Computed values

r²SCAN+rVV10 run on amorphous HfO2 surface at a coverage of 6.7 OH per nm², surface O atom (bonded to H and Hf, and to Si of the adsorbate; 2.0 Å below the adsorbate-free surface's top heavy atom; one of 2 alike) beside intact adsorbed SiF4, adsorbate coverage of 0.84 per nm² (remark: one small patch, and a learned potential made the glass) finished: O-H bond distance = 0.96 angstrom, O-Hf bond distance = 2.23 angstrom, interatomic distance of the O-Si bond (substrate to adsorbate) = 1.80 angstrom
r²SCAN+rVV10 run on amorphous Al2O3 surface at a coverage of 7.2 OH per nm², surface O atom (bonded to H and Al, and to Si of the adsorbate; 0.1 Å below the adsorbate-free surface's top heavy atom) beside intact adsorbed Si2Cl6, adsorbate coverage of 0.90 per nm² (remark: one small patch, and a learned potential made the glass; the surface is metastable, as it has a lower form; a bond of the surface opens) finished: O-H bond distance = 0.97 angstrom, O-Al bond distance = 1.89 angstrom, interatomic distance of the O-Si bond (substrate to adsorbate) = 1.74 angstrom
r²SCAN+rVV10 run on α-cristobalite SiO2(101) with 4.9 single silanols per nm², O atom (in C12H15HfO; bonded to H and Hf; accepting 2 H bonds from O) of the adsorbed product of the step O-Hf(MeCp)2(OMe)* + H2O → O-Hf(MeCp)2(OH)* + MeOH (earlier: Hf(MeCp)2Me(OMe) binds at O-H and loses Me as CH4), coverage 0.61 per nm² (remark: the product may have lower forms) finished: O-H bond distance = 0.96 angstrom, O-Hf bond distance = 2.04 angstrom, shortest HB length rHB (H to acceptor, accepted from O–H) = 1.74 angstrom, height along the surface normal, measured from the adsorbate-free slab's topmost heavy atom = 1.4 angstrom
r²SCAN+rVV10 run on bare monoclinic ZrO2(-111), surface O atom (bonded to H and 2 Zr; 0.1 Å above the adsorbate-free surface's top heavy atom) beside reacted HBr (split into Br (on Zr) and H (on O)), coverage 0.75 per nm² (remark: other products may be lower) finished: O-H bond distance = 0.97 angstrom, length of the shortest oxygen–zirconium bond = 2.17 angstrom, maximum O–Zr bond length = 2.19 angstrom